Calculated properties

Q: What does r²SCAN give for the P-decorated (21-31) twin boundary of hcp-Ru (1.07 solute atoms per nm²) (remark: this method missed its lab check)?
A: The impurity segregation energy at its preferred segregation site, relative to its preferred site in bulk ruthenium (negative if bound) is -2.00 eV.

Task: estimate the r2SCAN+rVV10//rev-vdW-DF2 result for the elementary step *Al(CH3CH(CH2)CH3) + *H → *Al + *CH3CH(CH3)CH3 on the Al/Ir termination of IrAl(110) (remark: this method puts whole depositions too far uphill).
Answer: reaction energy for separately adsorbed reactants and products 0.77 eV

Q: What does r²SCAN give for the Σ67 (776)[1-10] symmetric tilt grain boundary in bcc Mo (remark: this method missed its lab check)?
A: The grain boundary energy is 2.127 J/m² and the ΔV/A is 0.28 Å.

Q: What does GGA-PBEsol give for antipolar orthorhombic (Pbca) HfO2 with In on 12.5% of the cation sites and Nb on 12.5% of the cation sites (stress-free, one quasi-random Hf24In4Nb4O64 cell) (remark: not checked against measurements)?
A: The total energy difference with respect to the polar Pca2_1 polymorph is -13.1 meV per formula unit.

Q: What does LAK + defect scattering theory give for off-center H on Al's site in Al3Sc in Pm-3m (remark: not checked against measurements)?
A: The Δρ0/c in the dilute limit is 10.4 μΩ cm per at.%.

Q: What does rev-vdW-DF2 give for an adsorbed rhodium cluster of 4 atoms on single-layer MoS2 (unreacted with the surface) (remark: the same calculation in r2SCAN+rVV10 missed its lab check)?
A: The energy of the heaped or upright form less the flat-lying form is -0.23 eV.

Q: What does optB88-vdW on rev-vdW-DF2 geometries give for an ordered monolayer of the phosphonic acid C8H19O3P (R-PO(OH)2 → RPO3H* + H*, R = octyl, H* on a surface anion) on pristine (0001) face of the α polymorph of Al2O3 (5.11 molecules per nm², 1 per cell) (remark: not checked against measurements; protons moved, so the layer isn't quite the equation's product; includes a rearrangement of the surface)?
A: The reaction energy per molecule relative to the uncoated surface and gas-phase molecules (negative = favorable) is -4.42 eV.

Q: What does PBE0-D4//rev-vdW-DF2 give for gaseous Zn2Cl4 in the saturated vapor over solid ZnCl2 (framework structure, space group I-42d, 2 formula units per primitive cell) (remark: the same calculation in rev-vdW-DF2 missed its lab check on differences between like compounds; melting and decomposition are ignored)?
A: The mole fraction in the saturated vapor at a total pressure of 1 Torr is 0.0087.

Q: What does LDA on r2SCAN+rVV10 geometries give for a free-standing (100) film of 8 cation layers cut from anatase (I41/amd) TiO2 (2×1 cell, with 10 H2O taken up on each face per 72 Å² cell) (remark: not checked against measurements; some molecules are loosely bound and turn easily; sensitive to the arrangement of H)?
A: The magnitude of the vacuum-level step across the film is 0.00 eV.

Task: estimate the a collision-limit estimate on ωB97M-V//PBE0-D3(BJ) result for the gas-phase reaction IrCp(CO)(NCMe) → IrCp(NCMe) + CO (NCMe: acetonitrile) (remark: not checked against measurements).
Answer: common logarithm of an upper bound on the high-pressure-limit rate constant in s⁻¹ at 200 °C -9.2, common logarithm of an upper bound on the high-pressure-limit rate constant in s⁻¹ at 300 °C -4.4 and common logarithm of an upper bound on the high-pressure-limit rate constant in s⁻¹ at 400 °C -0.9

Task: estimate the ωB97M-V/SMD//B3LYP-D4 result for the third transition state in the aqueous oxidation of the Si-H bond of Si(OH)3-H by peracetic acid (3 further explicit waters, etchant at 1 mol/L, multistep oxidation; at this point: H-O forms, Si-H breaks, O-O breaks and 2 H transfers) (remark: probably too high, as this functional overestimates saddles with a long O-O bond).
Answer: Si-H WBO (bond to leaving group) 0.53, charge of the central Si in Knizia's intrinsic atomic orbital scheme 1.72 e and IAO charge on the leaving H -0.17 e

Q: What does PBE0-D3(BJ)/SMD//B3LYP-D4 with no outer waters and a literature proton hydration energy give for the aqueous equilibrium [VO3(OH)]²⁻ ⇌ [VO4]³⁻ + H⁺ (remark: the same calculation in ωB97M-V/SMD missed its lab check; the method's mean absolute error on like measurements is 4.1 log units)?
A: The −log₁₀ Ka (T = 25 °C) is 26.4.

Q: What does r2SCAN+rVV10 give for Ca and Zr co-doped wurtzite GaN (25% and 25% of cation sites, respectively) (stress-free, one quasi-random Ga24Ca12Zr12N48 cell, single domain) (remark: not checked against measurements)?
A: The elastic stiffness C11 is 209 GPa, the elastic stiffness C12 is 125 GPa, the elastic stiffness C13 is 108 GPa, the elastic stiffness C33 is 143 GPa and the elastic stiffness C44 is 62 GPa.

Task: estimate the r2SCAN+rVV10 result for (cyclopentadienyl)trimethoxohafnium adsorbed on a full inhibitor layer of butanethiol (bound by BuSH → C4H9* + S* + ½ H2; 2.7 per nm²), less one molecule per cell, on clean W(110) surface (1.48 nm² cell).
Answer: minimum interatomic distance between C of the adsorbed molecule and W of the substrate surface 3.13 Å, elevation of the precursor's Hf above the highest non-hydrogen atom of the undisturbed layer 1.0 Å and total Bader charge of the adsorbed molecule -0.03 e

Task: estimate the collision-limit rate theory on CCSD(T)//ωB97X-D3(BJ) result for the gas-phase formation of Hf(CH3O)F3 and HF from HfF4 and CH3OH by protonolysis (remark: the same calculation in ωB97M-V missed its lab check on rates; no saddle was found, and the real rate may be far lower).
Answer: log10 k∞ at 100 °C (upper limit, k∞ in cm³ molecule⁻¹ s⁻¹) -13.0, log10 k∞ at 200 °C (upper limit, k∞ in cm³ molecule⁻¹ s⁻¹) -12.3, log10 k∞ at 300 °C (upper limit, k∞ in cm³ molecule⁻¹ s⁻¹) -11.8 and log10 k∞ at 400 °C (upper limit, k∞ in cm³ molecule⁻¹ s⁻¹) -11.5

Task: estimate the scalar-relativistic ωB97M-V result for an isolated pair of neutral Kr and Cd atoms (lowest electronic state found, relative to the separate atoms) (remark: not checked against measurements).
Answer: interatomic potential at 1.3 Å 59.24 eV, interatomic potential at 1.4 Å 40.70 eV, interatomic potential at 1.5 Å 28.25 eV, interatomic potential at 1.6 Å 19.77 eV, interatomic potential at 1.8 Å 9.941 eV and interatomic potential at 2 Å 5.195 eV